* scandium titanium arsenide (ScTi3As2) (I4mm): r2SCAN ΔE_f -1.01 eV atom⁻¹
* MgCu24Al7 (Imm2): r2SCAN magnetic moment 0.00 μ_B/atom
* scheelite SrWO4 (I4_1/a): r2SCAN ΔE_f -2.89 eV atom⁻¹; vs experimental value: formation enthalpy -393 kcal/mol (298 K)
* Cu2 S2 Si1 Te1 (Imm2): HSE06 calculated smallest valence-to-conduction band separation at the same k-point 1.89 eV, calculated E_g^SOC 1.54 eV